Computed values

We ran PBE+D3 on trigonal CuGaSSe (space group P3m1) (+1% biaxial strain in the (11-20) plane) and found that its N(E) within ~0.2 eV of E_F is 0.272 states/eV per atom and its Fermi-surface average of v_F is 2.369 10⁵ m/s. When trigonal intermetallic IrCuAl3 (space group P3m1) (-2.4% biaxial strain in the (10-10) plane) is calculated with DFT (PBEsol), the N(E) within ~0.2 eV of E_F is 0.206 states/eV per atom. When AuSe2 (space group Pnnm) is calculated with DFT (PBE), the N(E) within ~0.2 eV of E_F is 0.486 states/eV per atom, the polarization-averaged intraband plasma energy is 4.085 eV and the ρ_0λ averaged over transport directions is 18.01 10⁻¹⁶ Ω m². When rhombohedral Zn2SbBr (space group R3m) (on the lattice of Zn2AsBr) is calculated with PBE+D3(BJ), the N(E) within ~0.2 eV of E_F is 0.167 states/eV per atom and the Fermi-surface average of v_F is 4.312 10⁵ m/s. We ran LDA+SOC on hexagonal ZrWN2 (zirconium tungsten nitride) (space group P-6m2) (at 4 GPa) and found that its N(E) within ~0.2 eV of E_F is 0.213 states/eV per atom and its Fermi-surface average of v_F is 2.804 10⁵ m/s. We ran DFT (PBE) on FeCoPtNi (space group Pmmm) and found that its N(E) within ~0.2 eV of E_F is 0.699 states/eV per atom, its Fermi-surface average of v_F is 3.605 10⁵ m/s, its degree of spin polarisation around E_F is -50.19 % and its largest single-site spin moment (m_max) is 2.914 Bohr magnetons. When Cu (copper) (at 1.5 GPa) is calculated with BLYP, the N(E) within ~0.2 eV of E_F is 0.292 states/eV per atom and the Fermi-surface average of v_F is 11.47 10⁵ m/s. We ran rVV10 on monoclinic intermetallic Ag2In3 (space group C2/m) (at 2 GPa) (remark: doubtful: the k-mesh, or the interpolation on it, may be too coarse) and found that its N(E) within ~0.2 eV of E_F is 0.356 states/eV per atom.